Simulation summary

* the gas-phase reaction GeMe3(tBu) → GeHMe3 + Me2C=CH2: transition-state theory on CCSD(T)//PBE0-D3(BJ) (remark: not checked against measurements) log10 of the high-pressure-limit rate constant in s⁻¹ at 200 °C -30.9, log10 of the high-pressure-limit rate constant in s⁻¹ at 300 °C -23.1, log10 of the high-pressure-limit rate constant in s⁻¹ at 400 °C -17.6
* [Pb(H2PO4)(H2O)4]⁺ = [Pb(HPO4)(H2O)3] + H2O + H⁺ (aqueous), ligand, in any protonation state: phosphate: ωB97M-V/SMD//B3LYP-D4 with 12 explicit outer waters (remark: this method missed its lab check; the method's mean absolute error on like measurements is 1.6 log units) dissociation constant (pKa, 25 °C) 3.3, standard-state reaction Gibbs free energy (25 °C) 18.9 kJ mol⁻¹